DFT results

Formula	Symmetry	Functional	Computed band gap [eV]
monoclinic potassium lanthanum ruthenium oxide (KLa2RuO6)	P2_1/c, #14	DFT (r2SCAN)	1.6
rhombohedral sodium cadmium plutonium oxide (NaCd2PuO6)	R3, #146	r2SCAN+U	1.8
monoclinic barium lead uranium sulfide (Ba2PbUS6)	C2/m, #12	hybrid DFT (HSE06)	1.5
triclinic bismuth titanium oxide (Bi25TiO39)	P1, #1	hybrid DFT (HSE06)	0.0
C13H14ClN3O3	P-1	hybrid DFT (HSE06)	4.4
C6H4N2O7U	C2	hybrid DFT (HSE06)	4.2
trigonal rubidium iron oxide (Rb2Fe4O7)	P-31m, #162	r2SCAN+U	2.3
orthorhombic Na3B6O10Br	Pnma, #62	hybrid DFT (HSE06)	6.2
rhombohedral silver bismuth manganese selenide (Ag3Bi3MnSe8)	R-3m, #166	hybrid DFT (HSE06)	0.0
KCoAu3(CN)6	P312	hybrid DFT (HSE06)	2.9
monoclinic C6H9Cl3O	P2_1/c, #14	hybrid DFT (HSE06)	5.3
Rb2RuOs3O12	R-3m	hybrid DFT (HSE06)	0.4
orthorhombic intermetallic ScNbNi2Sn2	Pmn2_1, #31	hybrid DFT (HSE06)	0.5
cubic nickel zirconium fluoride (NiZrF6)	Fm-3m, #225	hybrid DFT (HSE06)	6.6
orthorhombic SrScCmO4	Cmc2_1, #36	hybrid DFT (HSE06)	5.0
monoclinic uranium neptunium zirconium nitride (UNpZr2N4)	P2/m, #10	hybrid DFT (HSE06)	0.0
orthorhombic sodium indium tin chloride (Na2InSn2Cl7)	Imm2, #44	hybrid DFT (HSE06)	2.7
trigonal barium tetragermanate	P321, #150	hybrid DFT (HSE06)	5.2
Ge3Se2I2	C2/m	hybrid DFT (HSE06)	1.1
tetragonal potassium radium tantalum oxide (K2RaTa2O7)	I4/mmm, #139	DFT (r2SCAN)	2.4
rhombohedral magnesium nickel manganese oxide (MgNiMn3O8)	R-3m, #166	hybrid DFT (HSE06)	3.2
monoclinic intermetallic Sc3Zr2Co2	C2/m, #12	DFT (r2SCAN)	0.0
C10H14CrN2NaO8	C2/c	hybrid DFT (HSE06)	5.5
Na3Tl2RuO6	C2/m	hybrid DFT (HSE06)	0.0